DFT results

Cu [Fm-3m], ordered alloy with phosphorus at a site fraction x = 1/16 on the copper sublattice, neutral Cu15P cell of space group Im-3m, uniaxial tension along [110], other stress components relaxed by r2SCAN => transverse strain (along [001], at 10% tensile strain) -10.5 %
SnAu [P63/mmc], NiAs-type phase, stretched in the [0001] direction under uniaxial stress conditions by r2SCAN => transverse strain (along [2-1-10], at 10% tensile strain) -3.7 %
SiC [F-43m], [221] tensile deformation with full transverse and shear relaxation by r2SCAN => transverse strain (along [1-10], at 1% tensile strain) 0.0 %, transverse strain (along [1-10], at 2.5% tensile strain) 0.1 %, transverse strain (along [1-10], at 5% tensile strain) 0.1 %, transverse strain (along [1-10], at 7.5% tensile strain) 0.2 %, transverse strain (along [1-10], at 10% tensile strain) 0.3 %, transverse strain (along [1-10], at 12.5% tensile strain) 0.4 %
TaN [P-62m], ε phase, tension parallel to [10-10] under uniaxial-stress conditions by r2SCAN => transverse strain (perpendicular to the load and to [-12-10], at 1% tensile strain) -0.2 %, transverse strain (perpendicular to the load and to [-12-10], at 2.5% tensile strain) -0.4 %, transverse strain (perpendicular to the load and to [-12-10], at 5% tensile strain) -0.7 %, transverse strain (perpendicular to the load and to [-12-10], at 7.5% tensile strain) -1.0 %, transverse strain (perpendicular to the load and to [-12-10], at 10% tensile strain) -1.3 %, transverse strain (perpendicular to the load and to [-12-10], at 12.5% tensile strain) -1.4 %
NiSi2 [Fm-3m], CaF2-type, under uniaxial tensile stress along [111] by r2SCAN => transverse strain (along [1-10], at 15% tensile strain) -3.5 %, transverse strain (along [1-10], at 17.5% tensile strain) -4.0 %, transverse strain (along [1-10], at 20% tensile strain) -4.4 %, transverse strain (along [1-10], at 22.5% tensile strain) -4.9 %, transverse strain (along [1-10], at 25% tensile strain) -5.3 %
AlCo [Pm-3m], compressive loading in the [110] direction, uniaxial stress state by r2SCAN (remark: run without spin, though a magnetic state lies lower at the highest stress) => transverse strain (perpendicular to the load and to [001], at 0.8% compressive strain) 0.1 %, transverse strain (perpendicular to the load and to [001], at 2% compressive strain) 0.1 %, transverse strain (perpendicular to the load and to [001], at 4% compressive strain) 0.2 %, transverse strain (perpendicular to the load and to [001], at 6% compressive strain) 0.2 %, transverse strain (perpendicular to the load and to [001], at 8% compressive strain) 0.2 %, transverse strain (perpendicular to the load and to [001], at 10% compressive strain) 0.2 %
WC [P-6m2], WC-type crystal, [0001] compressive loading, cell otherwise free to relax by r2SCAN => transverse strain (perpendicular to the load and to [2-1-10], at 0.8% compressive strain) 0.1 %, transverse strain (perpendicular to the load and to [2-1-10], at 2% compressive strain) 0.4 %, transverse strain (perpendicular to the load and to [2-1-10], at 4% compressive strain) 0.8 %, transverse strain (perpendicular to the load and to [2-1-10], at 6% compressive strain) 1.2 %, transverse strain (perpendicular to the load and to [2-1-10], at 8% compressive strain) 1.7 %, transverse strain (perpendicular to the load and to [2-1-10], at 10% compressive strain) 2.3 %
Mo3Si [Pm-3n], Cr3Si-type phase, stretched in the [100] direction under uniaxial stress conditions by r2SCAN (remark: past the first instability in r2SCAN) => transverse strain (along [010], at 20% tensile strain) -3.6 %, transverse strain (along [010], at 22.5% tensile strain) -4.0 %, transverse strain (along [010], at 25% tensile strain) -4.3 %, transverse strain (along [010], at 27.5% tensile strain) -4.6 %, transverse strain (along [010], at 30% tensile strain) -4.9 %, transverse strain (along [010], at 32.5% tensile strain) -5.2 %
AlRh [Pm-3m], [111] tensile deformation with full transverse and shear relaxation by r2SCAN (remark: past the first instability in r2SCAN) => transverse strain (along [1-10], at 17.5% tensile strain) -4.2 %, transverse strain (along [1-10], at 20% tensile strain) -4.8 %, transverse strain (along [1-10], at 22.5% tensile strain) -5.3 %, transverse strain (along [1-10], at 25% tensile strain) -5.8 %, transverse strain (along [1-10], at 27.5% tensile strain) -6.4 %, transverse strain (along [1-10], at 30% tensile strain) -6.9 %
FeCo [Pm-3m], [111] tensile deformation with full transverse and shear relaxation by PBEsol => transverse strain (perpendicular to the load and to [1-10], at 1% tensile strain) -0.2 %, transverse strain (perpendicular to the load and to [1-10], at 2.5% tensile strain) -0.6 %, transverse strain (perpendicular to the load and to [1-10], at 5% tensile strain) -1.1 %, transverse strain (perpendicular to the load and to [1-10], at 7.5% tensile strain) -1.6 %, transverse strain (perpendicular to the load and to [1-10], at 10% tensile strain) -2.2 %, transverse strain (perpendicular to the load and to [1-10], at 12.5% tensile strain) -2.7 %
Si [P63/mmc], hexagonal-diamond structure, in tension along [0001], other stresses relaxed by r2SCAN => transverse strain (along [2-1-10], at 15% tensile strain) -1.2 %, transverse strain (along [2-1-10], at 17.5% tensile strain) -1.4 %, transverse strain (along [2-1-10], at 20% tensile strain) -1.5 %, transverse strain (along [2-1-10], at 22.5% tensile strain) -1.5 %
ZrO2 [P42/nmc], tetragonal structure, [110] uniaxial tensile stress, remaining stresses relaxed to zero by r2SCAN => transverse strain (perpendicular to the load and to [001], at 1% tensile strain) -0.2 %, transverse strain (perpendicular to the load and to [001], at 2.5% tensile strain) -0.6 %
AlV2C [P63/mmc], MAX phase, tensile loading along [2-1-10] under uniaxial-stress conditions by r2SCAN (remark: run without spin, though a magnetic state lies lower at the highest stress; past the first instability in r2SCAN) => transverse strain (along [0001], at 20% tensile strain) -5.7 %, transverse strain (along [0001], at 22.5% tensile strain) -6.2 %, transverse strain (along [0001], at 25% tensile strain) -6.8 %, transverse strain (along [0001], at 27.5% tensile strain) -8.1 %
TaC [Fm-3m], [110] tensile deformation with full transverse and shear relaxation by r2SCAN (remark: past the first instability in r2SCAN) => transverse strain (along [001], at 40% tensile strain) -5.4 %, transverse strain (along [001], at 42.5% tensile strain) -5.5 %, transverse strain (along [001], at 45% tensile strain) -5.7 %
NbN [Fm-3m], relaxed [111] tensile loading at a fixed hydrostatic pressure of −2 GPa, stress and strain measured from equilibrium at that pressure by r2SCAN (remark: in r2SCAN the structure is unstable, or nearly so, even before it's strained) => transverse strain (perpendicular to the load and to [1-10], at 30% tensile strain) -7.7 %, transverse strain (perpendicular to the load and to [1-10], at 32.5% tensile strain) -8.0 %, transverse strain (perpendicular to the load and to [1-10], at 35% tensile strain) -8.2 %, transverse strain (perpendicular to the load and to [1-10], at 37.5% tensile strain) -8.3 %, transverse strain (perpendicular to the load and to [1-10], at 40% tensile strain) -8.4 %, transverse strain (perpendicular to the load and to [1-10], at 42.5% tensile strain) -8.4 %
Ni3Si [Pm-3m], L12 structure, in tension along [111], other stresses relaxed by r2SCAN => transverse strain (along [1-10], at 1% tensile strain) -0.2 %, transverse strain (along [1-10], at 2.5% tensile strain) -0.6 %, transverse strain (along [1-10], at 5% tensile strain) -1.0 %, transverse strain (along [1-10], at 7.5% tensile strain) -1.4 %